Calculated properties

formula	case	theory	remark	d(Ru–O) of the new bond in the product [Å]
amorphous HfO2 film surface with an areal OH density of 6.7/nm²	reaction O-H* + Ru(EtCp)(dmpd) → O-Ru(dmpd)* + EtCpH (Ru(EtCp)(dmpd) = (2,4-dimethylpentadienyl)(ethylcyclopentadienyl)ruthenium), 1.19 nm² of surface per supercell	r2SCAN+rVV10	one patch of a glass that a learned potential made	2.06
model SiOCH: methylated a-SiO2, 2.8 Si-CH3 nm⁻², 1.4 OH nm⁻²	reaction O-H* + Ru(EtCp)2 → O-Ru(EtCp)* + EtCpH (Ru(EtCp)2 = bis(ethylcyclopentadienyl)ruthenium), 1.45 nm² of surface per supercell	r2SCAN+rVV10	one patch of a glass that a learned potential made; the slab may have a lower form	1.93
amorphous Al2O3 with 7.2 OH per nm²	reaction Ru(chd)(CO)3 → Ru(chd)(CO)2* + CO (Ru(chd)(CO)3 = tricarbonyl(1,3-cyclohexadiene)ruthenium), 1.11 nm² cell	r2SCAN+rVV10	one patch of a glass that a learned potential made; other bonds change too; the slab has a lower form	2.25
Cu2O(100) surface bearing 5.6 bridging OH groups per nm², representing the native oxide of copper	reaction Ru(cymene)(chd) → Ru(cymene)* + chd (with one of the surface's OH pulled off it and onto the Ru in the product's settled form; Ru(cymene)(chd) = (1,3-cyclohexadiene)(p-cymene)ruthenium), 1.43 nm² of surface per supercell	r2SCAN+rVV10	-	1.95